HfCl2IBr (space group Pc) by r²SCAN+D3(BJ) -> E_form -1.86 eV per atom
Pb2MnO3 (space group Immm, No. 71) by DFT-r2SCAN (remark: not the ground state) -> E_form -1.28 eV per atom
Ga3TeSe2 (space group Cm, No. 8) by DFT (LDA) (remark: doubtful: it includes the strain energy of another functional's geometry) -> E_form -0.45 eV per atom
CaHg2Zn2S5 (space group R3m, No. 160) by AM05 (remark: doubtful: it includes the strain energy of another functional's geometry) -> E_form -0.66 eV per atom
FrFeF6 (space group R-3m, No. 166) by DFT-HSE06 -> E_form -2.17 eV per atom
LaAu4Sn (space group P6/mmm, No. 191) by DFT-PBEsol -> E_form -0.47 eV per atom
MgGdCu2 (space group Fm-3m) by SevenNet-l3i5 (machine-learned potential) -> E_form -0.19 eV per atom
PtNi3Si2 (space group P4mm, No. 99) by DFT (LDA) -> E_form -0.64 eV per atom
Ba3Mg2As4 (space group C2/m, No. 12) by SOGGA -> E_form -0.97 eV per atom
TiNiCuAl (space group F-43m) by DFT-HSE06 (remark: doubtful: it includes the strain energy of another functional's geometry) -> E_form -0.49 eV per atom
CuAu2AgIn (space group P3m1) by DFT (LDA) -> E_form 0.06 eV per atom
In2GaNAs2 (space group P3m1, No. 156) by DFT-PBEsol -> E_form -0.05 eV per atom
ordered GaP0.5As0.25Sb0.25 (space group P-42m, No. 111) by MS2 -> E_form -0.27 eV per atom
Sn2Ge3 (space group Imm2) by optB88-vdW -> E_form 0.06 eV per atom
Rb2SnF2Cl4 (space group C2/m, No. 12) by AM05 -> E_form -2.06 eV per atom
Ba2SrPbTe2S2 (space group P2/m, No. 10) by PET-MAD-S 1.6 (machine-learned potential) -> E_form -1.79 eV per atom
AlGaSnI6 (space group R3, No. 146) by PBEsol+D3(BJ) (remark: doubtful: it includes the strain energy of another functional's geometry) -> E_form -0.83 eV per atom
In3GaAsSb3 (space group Pm) by DFT-r2SCAN -> E_form -0.25 eV per atom
ZnRhIn2 (space group P4/mmm, No. 123) by DFT-PBEsol -> E_form -0.09 eV per atom
ordered Hf0.5Ti0.5SnS2Se2 (space group P1, No. 1) by SevenNet-l3i5 (machine-learned potential) (remark: doubtful: it includes the strain energy of another functional's geometry) -> E_form -0.82 eV per atom
GaBP2 (space group P3m1, No. 156) by WC (remark: doubtful: it includes the strain energy of another functional's geometry) -> E_form -0.16 eV per atom
Ti4C2SnP (space group P-6m2) by DFT-r2SCAN -> E_form -1.01 eV per atom
Ba3Li2Zn (space group P4/mmm, No. 123) by DFT-r2SCAN -> E_form -0.05 eV per atom
Ge6SSeTe4 (space group P3m1, No. 156) by vdW-DF-cx (remark: doubtful: it includes the strain energy of another functional's geometry) -> E_form -0.17 eV per atom